| Crystal | Case | Functional | Result |
|---|---|---|---|
| protonolysis channel of the gas-phase HfF4 + CH3CH(CH3)OH reaction leading to Hf(CH3CH(CH3)O)F3 + HF | - | ωB97X-D3(BJ) | bond length r(Hf–F) (reactant 1, reacting bond) 1.90 Å; first-reactant Mayer bond order for the Hf–F bond that undergoes reaction 0.98; q_Hirshfeld(Hf) in the first reactant 1.07 e; H–O interatomic distance for the bond undergoing reaction in the second reactant 0.96 Å; BO_Mayer(H–O) of the reacting bond in reactant 2 0.98 |
| reactant-complex minimum on the gas-phase potential energy surface for the protolysis HfF4 + (CH3)3CNH2 → Hf((CH3)3CNH)F3 + HF | singlet | ωB97X-D3(BJ) | d(Hf–F) for the bond broken by the reaction 1.93 Å; bond order (Mayer) of the Hf–F bond broken on going from reactants to products 0.91; d(H–N) for the bond broken by the reaction 1.02 Å; bond order (Mayer) of the H–N bond broken on going from reactants to products 0.95; hafnium–nitrogen distance for the bond that the reaction forms 2.41 Å; Hf–N Mayer BO (bond made in the reaction) 0.35 |
| ligand-exchange pathway from HfH3F + SiH4 to HfH4 + SiH3F in the gas phase | - | ωB97X-D3(BJ) | bond length r(Hf–F) (reactant 1, reacting bond) 1.89 Å; first-reactant Mayer bond order for the Hf–F bond that undergoes reaction 1.04; q_Hirshfeld(Hf) in the first reactant 0.81 e; Si–H interatomic distance for the bond undergoing reaction in the second reactant 1.48 Å; BO_Mayer(Si–H) of the reacting bond in reactant 2 0.96; Hirshfeld (stockholder) charge of silicon in the second reactant 0.29 e |